Computed values

Crystal & Space group & System & Theory & Remark & Result \\
\hline
β-gallium oxide & - & Se_O defect, 4-fold Ga-coordinated O site, mean distance 2.01 Å, total magnetic moment 1 μB for q = +5 and 0 μB for q = +4 & DFT (r2SCAN) & it has rearranged away from the named sites; one charge is never the lowest (negative U); an unsure charge correction; one charge would lose its carrier to a band; this method missed its lab check & (5+/4+) CTL above the VBM -0.21 eV; (5+/4+) CTL below the CBM 3.23 eV \\
gas-phase ligand exchange Ru(Me-amd)2(CO)2 + BCl3 → Ru(Me-amd)Cl(CO)2 + BCl2N(C(CH3)(NCH3))(CH3) & - & Me-amd: N,N'-dimethylacetamidinate & ωB97X-D3(BJ) & - & entropy of the singlet transition state for step 2 of 2 relative to the separated reactants at 298 K and 1 bar -214.8 J/(mol K); ΔZPVE (TS minus isolated reactants, singlet PES, step 2 of 2) 9.5 kJ/mol \\
GB diffusion of Ru in the Σ5 (310)[001] symmetric tilt GB of fcc Ir & - & - & DFT (r2SCAN) & this method missed its lab check & Em(Ru_i) along [001], interstitial or interstitialcy 0.74 eV; Em(Ru_i) along [13̄0], interstitial or interstitialcy 0.71 eV \\
the transition state of the gas-phase ligand exchange SnH3(CH3) + AlH3 → SnH4 + AlH2(CH3) & - & singlet path & ωB97X-D3(BJ) & - & imaginary frequency ν‡ (absolute value) 277 cm⁻¹; length of the additional Sn-Al bond between the two reactants 2.84 Å; bond order (Mayer) of the additional Sn···Al bonding interaction between the reactants 0.27; Σq_Hirshfeld (atoms of reactant 1) 0.14 e \\
trigonal yttrium oxyfluoride & - & Co_Y defect & DD-RSH-CAM & - & shortest Co–O separation, defect charge +3 1.82 Å; off-centre displacement of the Co atom at charge +3 0.74 Å; shortest Co–O separation, defect charge 0 1.84 Å; off-centre displacement of the Co atom at charge 0 0.57 Å; shortest Co–O separation, defect charge -1 2.07 Å; off-centre displacement of the Co atom at charge -1 0.34 Å \\
hydroxylated monoclinic HfO₂(1̄11) slab carrying 2.3 bridging and 2.3 terminal OH groups per square nanometer & - & gain peak (mostly the antisymmetric stretch of H bonded to Hf and Si; the higher in wavenumber of 2 such) in the infrared difference spectrum (after less before, reacting groups only, field normal to the surface, 20 cm-1 line width) of the step O-H* + SiH3(NSi2H6) → O-SiH3* + disilazane, slab model with a cell area of 1.3 nm² & r2SCAN+rVV10 & such values missed their lab check in r2SCAN+rVV10; the product may have lower forms & harmonic frequency 1676 cm⁻¹ \\
gaseous TaCl4(Me-amd) & - & name: tetrachloro(N,N'-dimethylacetamidinato)tantalum & ωB97X-D3(BJ) & - & smallest Cl–Ta–N bond angle 88 deg; maximum Cl-Ta-N angle 153 deg; N–Ta–N angle 61 deg \\
hafnium-doped Zn₂SnO₄ (P₄₁₂₂) (Hf on 3.12% of Zn sites, 7.7 × 10²⁰ Hf atoms per cm³) & - & periodic supercell, dopant charge state q = 0, site next to 6 O, undoped r2SCAN cell parameters, SOC not included & TASK on r2SCAN geometries & the same calculation in HSE06 missed its lab check & shift of the absorption onset to higher energy on filling the rigid bands of the undoped host with as many electrons 1.284 eV; rigid-band electron optical effective mass of the undoped host at equal carrier density 0.487 mₑ; unscreened free-carrier plasma energy from rigid filling of the undoped host's conduction bands to the same electron concentration 2.09 eV \\
gaseous AlCl(OtBu) & - & name: (tert-butoxo)chloroaluminium & binary-encounter-Bethe (BEB) theory on G0W0 levels//ωB97X-D3(BJ) & not checked against measurements & ⟨σ_ion v⟩ for Maxwellian electrons at kT_e = 2 eV 4.8e-16 m³/s; ⟨σ_ion v⟩ for Maxwellian electrons at kT_e = 3 eV 3.9e-15 m³/s; ⟨σ_ion v⟩ for Maxwellian electrons at kT_e = 5 eV 2.6e-14 m³/s; ⟨σ_ion v⟩ for Maxwellian electrons at kT_e = 10 eV 1.4e-13 m³/s \\
aqueous etch step in which acetic acid breaks the Si-O bond of the SiO₂ model cluster Si(OH)F₂-OSiH₃ & - & 3 added explicit waters, c(etchant) = 1 mol/L, along the associative path & ωB97M-V/C-PCM//B3LYP-D4 & this method missed its lab check & ΔG(INT) vs. separated reactants (adduct, 25 °C) 41.6 kJ/mol; relative free energy of the product complex (PC) at 25 °C, with the sum of the isolated reactants set to zero 50.4 kJ/mol \\
(110) surface of diamond covered with hydrogen except at the reaction site & - & reaction C2H2(g) → C2H2* (addition to dangling bonds; one C atom bonds to each site) at two top atoms that face each other across a trough (bare C and bare C), 1.07 nm² simulation cell & transition-state theory on ωB97M-V//r2SCAN+rVV10 & r2SCAN+rVV10 missed its lab check on barriers & log10 of the number of barrier crossings per second per free site from the gas at 1 Torr, 700 °C 1.5; log10 of the number of barrier crossings per second per free site from the gas at 1 Torr, 900 °C 1.9; log10 of the number of barrier crossings per second per free site from the gas at 1 Torr, 1100 °C 2.2; log10 k_ads→TS (k in s⁻¹) at 700 °C 8.5 \\
O/Al(110) at a coverage of 2.2 atoms/nm² & - & recoil ejection of O from the surface, 0.90 nm² slab at 0 K, outermost O with 3 bonds to substrate Al, launched at 9.691 eV along the outward normal, single run & r2SCAN molecular dynamics & - & displacement of O along the outward surface normal after 56.26 fs 3.54 Å; displacement of O along the outward surface normal after 69.23 fs 4.02 Å \\
alpha-gallium nitride & - & Pt_Ga defect, charge -1, spin 1, about C3v symmetry, nucleus: Ga with 4 N at 1.90 to 1.96 Å, 3.42 Å from the atom with the most spin, mean of 3 alike & r2SCAN on HSE06 geometries & - & e²qQ/h for ⁶⁹Ga -12.2 MHz; Voronoi atomic spin population ρ 0.002 electrons \\
diffusion of the pair of substitutional Zn and a vacancy on Al sites in bulk CsCl-type IrAl & - & - & DFT (r2SCAN) & not checked against measurements & migration energy 2.58 eV \\
interstitial B at a Σ9 (221)[11̄0] symmetric tilt grain boundary in CsCl-prototype RuAl & - & one solute per 0.80 nm² of boundary area & DFT (r2SCAN) & not checked against measurements; the fracture surfaces are metastable & Rice-Wang strengthening energy per solute atom (positive = strengthening, negative = embrittling), solute in its most stable site on either fracture surface 0.02 eV; change in work of separation per unit area (solute at its most stable site on either fracture surface) 0.00 J/m2; surface segregation energy from an interstitial site in bulk RuAl, solute at its most stable site on either fracture surface (negative if bound) -1.76 eV \\
Ga/V co-doped tetragonal ZrO₂ (P42/nmc) with 9.38% Ga and 9.38% V on the cation sites & - & zero stress, one Zr₂₆Ga₃V₃O₆₄ special quasirandom structure (SQS) & DFT (r2SCAN) & the same calculation in r2SCAN+rVV10 missed its lab check; the tetragonal cell is distorted, and is tetragonal only on average; functionals disagree widely & εr^S (static, mean) 31.3; lowest principal low-frequency permittivity at constant strain, electronic plus ionic 18.8; intermediate principal clamped static permittivity ε^S 32.1; largest eigenvalue of the static dielectric tensor at fixed strain 42.9 \\
β-Si₃N₄(0001) with NH₂ and NH coverages of 6.0 and 6.0 nm⁻² & - & band of the wag of NH2 bonded to N (one mode per cell) at the reacting site after the step N-MoF5* + N2H4 → N-MoF4(NHNH2)* + HF (earlier: MoF6 binds at N-H and loses F as HF; one surface proton had also moved), slab model with a cell area of 1.5 nm² & DFT-PBEsol & such values missed their lab check in r2SCAN+rVV10; the product may have lower forms & harmonic frequency 848 cm⁻¹ \\
clean AlN(101̄0) surface & - & ordered monolayer of the carboxylic acid C5H10O2 (R-COOH → RCOO* + H*, R = butyl, H* on a surface anion), coverage 2.59 molecules nm⁻², 2 per surface cell & r2SCAN+rVV10 on rev-vdW-DF2 geometries & not checked against measurements & grafting energy per molecule from the vapour onto the ungrafted surface (favourable when negative) -5.11 eV \\
GaSb & F-43m & interstitial Zn at the Sb core of the 90° Shockley partial, Burgers vector 1/6⟨112⟩, line along ⟨110⟩, glide plane (111), core structure: glide set, with the double-period reconstruction, one defect per 17.3 Å of line & DFT (r2SCAN) & this method missed its lab check in Si; the core shifts or is rebuilt, so it depends on the defects' spacing; includes the potential of a charged line, which depends on the cell & defect–dislocation interaction energy, attraction counted as positive, Fermi energy 0.07 eV above the valence band edge 0.93 eV; defect–dislocation interaction energy, attraction counted as positive, Fermi energy 0.35 eV above the valence band edge 1.49 eV \\
rutile TiO2 with 1 Bi for Ti and 1 interstitial H in 16 formula units & - & lowest arrangement found, stress-free, space group P1, the ideal rutile cell's axes a ≤ b & DFT (LDA) & the same calculation in PBEsol on the r2SCAN+rVV10 structure missed its lab check; the rutile cell can't hold a distortion that may lower it & high-frequency dielectric constant along a 7.35; b-axis optical permittivity 7.44; optical permittivity ε∞ along c 8.64 \\
hexagonal lanthanum oxide & - & (Hf_La–Oᵢ) defect complex, charge 0, spin 1/2, about Cs symmetry, nucleus: La with 7 O at 2.37 to 2.71 Å, 2.56 Å from the atom with the most spin, mean of 2 alike & hybrid DFT (HSE06) & this charge is never the stable one & Voronoi atomic spin population ρ -0.002 electrons; atomic d spin population ρd (PAW sphere) -0.001 electrons \\
niobium diboride (NbB₂) & P6/mmm, No. 191 & Osᵢ defect & DFT (r2SCAN) & not checked against measurements; the ideal crystal is unstable in this method; it pushes an atom of B off its site & solution energy of Os relative to bulk Os 7.36 eV \\
monoclinic zirconia & P2₁/c, No. 14 & Ag_Zr defect, charge +2, spin 1/2, about C1 symmetry, nucleus: O with 1 Ag at 2.10 Å and 3 Zr at 2.24 to 2.57 Å, 2.57 Å from the atom with the most spin & DD-PBE0 on HSE06 geometries & a lower, rearranged state exists & ¹⁷O isotropic hyperfine coupling constant -13.0 MHz; uniaxial hyperfine constant b of the oxygen-17 nucleus (A∥ = a + 2b) -11.0 MHz; quadrupolar coupling constant χ of oxygen-17 -7.79 MHz; Voronoi atomic spin population ρ 0.077 electrons \\
an O vacancy near the interface of amorphous HfO2 on amorphous SiO2 (model 2) & - & 5.3 Å into the amorphous SiO2 from interface 1, total charge 0, reaction: Si-Si + H2 → Si-H + H-Si & hybrid DFT (HSE06) & one path at one site in one model; not checked against measurements & EIS relative to neutral site + H₂(g) 0.11 eV; relative energy of the transition state (zero: separated neutral site and H₂ gas molecule) 1.95 eV; EFS relative to neutral site + H₂(g) -1.02 eV \\